DFT results

compound; system; theory; remark; ⁹¹Zr quadrupole coupling constant CQ [MHz]; site spin magnetisation (Voronoi-cell integration) [electrons]
monoclinic ZrO2; substitutional gallium impurity at the zirconium site, charge +2, spin 3/2, about C1 symmetry, nucleus: Zr with 7 O at 2.02 to 2.29 Å, 2.29 Å from the atom with the most spin; DD-PBE0 on HSE06 geometries; a lower, rearranged state exists; -45.1; -0.022